(010) monoclinic ClKO3 surface in P21/m, 16.8 Å thick film; LDA (remark: doubtful: it includes the strain energy of another functional's geometry); surface energy: 0.25 J/m²
α-CdO4S; MACE-MPA-0 (machine-learned potential); formation energy: -1.54 eV per atom [experiment: formation enthalpy -933.4 kJ/mol (single crystal, 298 K)]
Cl11Cs4GeISn in Cm; r²SCAN; density: 3.480 g/cm³; mean distance to the nearest neighbour: 2.694 Å; lattice constant a: 12.86 Å; lattice constant b: 7.585 Å; lattice constant c: 12.77 Å; β of the conventional cell: 108.1 °
HfN2Zr in P-3m1, neutral N monovacancy (VN) (next to 6 Zr), periodic cell with 32 atoms; SCAN; density of states within about 0.4 eV of the Fermi level: 0.272 states/eV per atom